Computed values

amorphous ZnSnO3, reaction Zn-O + H2O → Zn-OH + H-O of one molecule with one Zn-O bond, at one 2.01 Å bond picked for a low transition state, with the attacked Zn bonded to 4 O, and the leaving O to 2 Sn and 1 Zn at angles of 98° and 132° to the bond, before the molecule comes
functional: r2SCAN+rVV10
remark: a learned potential made the glass
QTAIM charge of the attacked Zn center: 1.34 e
Bader charge on the leaving O atom: -1.28 e

cubic OsAl (Pm-3m), Ca impurity, element-rich limits at μ<sub>i</sub> = μ<sub>i</sub>(pure element) or where a vacancy formation energy reaches zero, other compounds neglected
functional: PBEsol on r2SCAN geometries
remark: the same calculation in r2SCAN missed its lab check; this route is in doubt
equilibrium activation energy Q for diffusion via Os vacancies in the Os-rich limit, measured from its lowest-energy site: 3.98 eV
equilibrium activation energy for diffusion by the Al vacancy mechanism, relative to its most stable site (Os-rich limit): 6.70 eV
equilibrium activation energy for diffusion by the Os vacancy mechanism, relative to its most stable site (Al-rich limit): 3.27 eV
equilibrium activation energy Q for diffusion via Al vacancies in the Al-rich limit, measured from its lowest-energy site: 8.82 eV

tetragonal strontium titanate, Rh atom occupying a Ti lattice site (Rh<sub>Ti</sub>), total magnetic moment 1 μB for q = 0 and 0 μB for q = -1
functional: r2SCAN
remark: depends on the cell's size; may include a distortion of the host itself; such energies were too low in their lab check
vertical photoluminescence energy for electron capture at charge 0: 0.80 eV
vertical excitation energy from the defect level to the CBM, initial charge state -1: 2.18 eV
vertical transition energy for radiative hole capture, initial charge state -1: 0.13 eV
E<sub>opt</sub> (vertical), hole photoionization to the valence band from charge 0: 1.51 eV

the aqueous cleavage of the Sn-N bond of Sn(OH)3-NHSn(OH)3 (a cluster model of the oxidised surface of a nitride of Sn) by F⁻, 3 further explicit waters, etchant at 1 mol/L, a path on which the metal first binds the new group
functional: ωB97M-V/SMD//B3LYP-D4
remark: this method missed its lab check; includes the metal's uptake of water; the metal may hold too few waters; forms with a further bridge, which can be much lower, were left out
ΔG‡(TS1) vs. separated reactants (Sn–F formation + H transfer, 25 °C): -72.4 kJ mol⁻¹
ΔG(isolated reactants → transition state 2) for cleavage of the Sn–N bond at 25 °C: -60.5 kJ mol⁻¹